Computed values

Au₃Cu₂(001) surface (space group Immm), film thickness 7.5 Å by TM => work function 4.84 eV
HfPtRuSi₂(100) surface (space group I4̄m2), film thickness 5.9 Å by LDA (remark: doubtful: it includes the strain energy of another functional's geometry) => surface energy 2.42 J/m2